Simulation summary

Hf1 Pt1 Si1 (space group #62), uniaxial ε_[001] = +3%, ε<sub>⊥</sub> = 0 / DFT (PBEsol) / E<sub>strained</sub> − E<sub>unstrained</sub>: 15.07 meV atom⁻¹ / tension-positive uniaxial stress: 9.912 GPa